Calculations on scission of a ring bond in cyclo[C(C)CCHCHCH]*, yielding CCHCHCHCC*, on Ru(0001) with harmonic transition-state theory on r2SCAN+rVV10//rev-vdW-DF2 (remark: the same calculation in rev-vdW-DF2 missed its lab check on barriers) yield a log10 of the forward rate constant in s⁻¹ (200 °C) of 5.1, a log10 of the forward rate constant in s⁻¹ (300 °C) of 6.7, a log10 of the forward rate constant in s⁻¹ (400 °C) of 7.8 and a log10 of the backward rate constant in s⁻¹ (300 °C) of 1.8. With harmonic transition-state theory on optB88-vdW//rev-vdW-DF2, we obtain for the reaction NH3* + F* → NH2* + HF* on the Mo(111) surface (remark: the same calculation in rev-vdW-DF2 missed its lab check on barriers; a lower minimum lies just before the saddle) a log10 of the forward rate constant in s⁻¹ (200 °C, per site at unit coverages) of 2.1, a log10 of the forward rate constant in s⁻¹ (300 °C, per site at unit coverages) of 3.8 and a log10 of the forward rate constant in s⁻¹ (400 °C, per site at unit coverages) of 5.0.